First-principles data

## non-crystalline Si3N4 with 4.3 surface NH2 and 4.3 surface NH per square nanometer, full inhibitor layer of acetylacetone (enol) (bound by Hacac + NH2* → C5H7O2* + NH3), 1.16 nm² cell, 3.4 molecules per nm²
r2SCAN+rVV10 results
remark: this method missed its lab check on layers' densities and losses; one patch of a glass that a learned potential made; the slab has a lower form; this layer may not form
mean reaction energy, ΔE_rxn, per molecule: -0.29 eV
ΔE_rxn for re-adsorbing the most weakly bound molecule: -0.12 eV

## W (110), bare, full inhibitor layer of 1,2,4-triazole (bound by triazole → C2H3N3*), 1.48 nm² cell, 2.7 molecules per nm²
rev-vdW-DF2//r2SCAN+rVV10 results
remark: r2SCAN+rVV10 missed its lab check on layers' densities and losses; sensitive to the site
mean reaction energy, ΔE_rxn, per molecule: -4.52 eV
ΔE_rxn for re-adsorbing the most weakly bound molecule: -4.18 eV

## Cu (111), bare, full inhibitor layer of 1,3-diisopropylimidazol-2-ylidene (bound by IiPr → IiPr*), 1.48 nm² cell, 1.3 molecules per nm²
RPBE//r2SCAN+rVV10 results
remark: r2SCAN+rVV10 missed its lab check on layers' densities and losses
mean reaction energy, ΔE_rxn, per molecule: -0.12 eV
ΔE_rxn for re-adsorbing the most weakly bound molecule: 0.10 eV

## a-HfO2 with a surface OH coverage of 6.7 per nm², full inhibitor layer of trimethylamine (bound by NMe3 → NMe3*), 1.19 nm² cell, 1.7 molecules per nm²
optB88-vdW//r2SCAN+rVV10 results
remark: r2SCAN+rVV10 missed its lab check on layers' densities and losses; one more molecule would fit; one patch of a glass that a learned potential made; this layer may not form
mean reaction energy, ΔE_rxn, per molecule: -0.98 eV
ΔE_rxn for re-adsorbing the most weakly bound molecule: -0.76 eV

## Mo (110), bare, full inhibitor layer of N,N-dimethylaniline (bound by PhNMe2 → C8H10N* + ½ H2), 1.54 nm² cell, 2.0 molecules per nm²
optB88-vdW//r2SCAN+rVV10 results
remark: r2SCAN+rVV10 missed its lab check on layers' densities and losses
mean reaction energy, ΔE_rxn, per molecule: -2.57 eV
ΔE_rxn for re-adsorbing the most weakly bound molecule: -2.20 eV

## Ru (0001), bare, full inhibitor layer of benzotriazole (bound by benzotriazole → C6H5N3*), 1.57 nm² cell, 1.9 molecules per nm²
RPBE//r2SCAN+rVV10 results
remark: r2SCAN+rVV10 missed its lab check on layers' densities and losses
mean reaction energy, ΔE_rxn, per molecule: -1.05 eV
ΔE_rxn for re-adsorbing the most weakly bound molecule: -0.46 eV

## a-TiO2 with a surface OH coverage of 4.1 per nm², full inhibitor layer of bis(dimethylamino)dimethylsilane (bound by SiMe2(NMe2)2 + H* → SiC4H12N* + C2H7N), 1.46 nm² cell, 2.0 molecules per nm²
rev-vdW-DF2//r2SCAN+rVV10 results
remark: r2SCAN+rVV10 missed its lab check on layers' densities and losses; one patch of a glass that a learned potential made
mean reaction energy, ΔE_rxn, per molecule: -1.17 eV
ΔE_rxn for re-adsorbing the most weakly bound molecule: -1.04 eV

## clean TiN(100), full inhibitor layer of 1-hexyne (bound by BuCCH → C6H9* + ½ H2), 1.78 nm² cell, 5.6 molecules per nm²
optB88-vdW//r2SCAN+rVV10 results
remark: r2SCAN+rVV10 missed its lab check on layers' densities and losses; its electronic state is in doubt; the full layer is unfavourable at 200 °C and 100 Pa
mean reaction energy, ΔE_rxn, per molecule: -0.78 eV
ΔE_rxn for re-adsorbing the most weakly bound molecule: -0.76 eV

## Pt (111), bare, full inhibitor layer of acetylacetone (enol) (bound by Hacac → C5H7O2* + ½ H2), 1.67 nm² cell, 2.4 molecules per nm²
rev-vdW-DF2//r2SCAN+rVV10 results
remark: r2SCAN+rVV10 missed its lab check on layers' densities and losses; the first product reacted further
mean reaction energy, ΔE_rxn, per molecule: -0.91 eV
ΔE_rxn for re-adsorbing the most weakly bound molecule: -0.69 eV

## Cl-capped silicon (100)-(2×1) surface, one Cl on each atom of the dimers, full inhibitor layer of butanethiol (bound by BuSH + Cl* → C4H9S* + HCl), 1.18 nm² cell, 6.8 molecules per nm²
r2SCAN+rVV10 results
remark: this method missed its lab check on layers' densities and losses; the full layer is unfavourable at 200 °C and 100 Pa; this layer may not form
mean reaction energy, ΔE_rxn, per molecule: 0.16 eV
ΔE_rxn for re-adsorbing the most weakly bound molecule: 0.07 eV

## adsorbate-free amorphous Al2O3, full inhibitor layer of aniline (bound by aniline → C6H6N* + H*), 1.11 nm² cell, 2.7 molecules per nm²
HSE06-D3(BJ)//r2SCAN+rVV10 results
remark: r2SCAN+rVV10 missed its lab check on layers' densities and losses; one patch of a glass that a learned potential made
mean reaction energy, ΔE_rxn, per molecule: -1.60 eV
ΔE_rxn for re-adsorbing the most weakly bound molecule: -1.41 eV

## H-capped germanium (100)-(2×1) surface, one H on each atom of the dimers, full inhibitor layer of (dimethylamino)trimethylsilane (bound by SiMe3(NMe2) + H* → SiC3H9* + C2H7N), 1.28 nm² cell, 3.1 molecules per nm²
optB88-vdW//r2SCAN+rVV10 results
remark: r2SCAN+rVV10 missed its lab check on layers' densities and losses; the full layer is unfavourable at 200 °C and 100 Pa; this layer may not form
mean reaction energy, ΔE_rxn, per molecule: -0.02 eV
ΔE_rxn for re-adsorbing the most weakly bound molecule: 0.28 eV

## a-SiO2 with a surface OH coverage of 4.1 per nm², full inhibitor layer of (diethylamino)trimethylsilane (bound by SiMe3(NEt2) + H* → SiC3H9* + C4H11N), 1.45 nm² cell, 2.8 molecules per nm²
HSE06-D3(BJ)//r2SCAN+rVV10 results
remark: r2SCAN+rVV10 missed its lab check on layers' densities and losses; one patch of a glass that a learned potential made; the slab has a lower form
mean reaction energy, ΔE_rxn, per molecule: -1.00 eV
ΔE_rxn for re-adsorbing the most weakly bound molecule: -0.73 eV

## bare Co(0001), full inhibitor layer of acetic acid (bound by AcOH → C2H3O2* + ½ H2), 1.47 nm² cell, 6.8 molecules per nm²
rev-vdW-DF2//r2SCAN+rVV10 results
remark: r2SCAN+rVV10 missed its lab check on layers' densities and losses
mean reaction energy, ΔE_rxn, per molecule: -0.89 eV
ΔE_rxn for re-adsorbing the most weakly bound molecule: -0.66 eV

## bare NiSi(010), in the setting Pnma, whose b is the shortest axis, full inhibitor layer of butanethiol (bound by BuSH → C4H9S* + H*), 1.13 nm² cell, 4.4 molecules per nm²
optB88-vdW//r2SCAN+rVV10 results
remark: r2SCAN+rVV10 missed its lab check on layers' densities and losses; the slab has a lower form
mean reaction energy, ΔE_rxn, per molecule: -1.85 eV
ΔE_rxn for re-adsorbing the most weakly bound molecule: -1.70 eV

## wurtzite CoO(0001) with 5.7 bridging OH per nm² (a model of native cobalt oxide), full inhibitor layer of (dimethylamino)trimethylsilane (bound by SiMe3(NMe2) + H* → SiC3H9* + C2H7N), 1.40 nm² cell, 2.8 molecules per nm²
optB88-vdW//r2SCAN+rVV10 results
remark: r2SCAN+rVV10 missed its lab check on layers' densities and losses; this layer may not form; this method nearly closes the oxide's gap
mean reaction energy, ΔE_rxn, per molecule: -1.04 eV
ΔE_rxn for re-adsorbing the most weakly bound molecule: -1.27 eV